DFT results

zirconium dibromide (space group No. 2) by r²SCAN+rVV10 => formation energy from the elements -1.46 eV/atom; vs experiment: ZrBr2 (phase not stated): formation enthalpy -410 kJ/mol
TaOsZnAl (space group F-43m) by r²SCANh => formation energy from the elements -0.40 eV/atom